Simulation summary

r2SCAN meta-GGA run on Σ49 (9-14)[11-2] symmetric tilt grain boundary in fcc Ir finished: distance from the centre of the largest interstitial void to the nearest atomic nucleus = 2.30 angstrom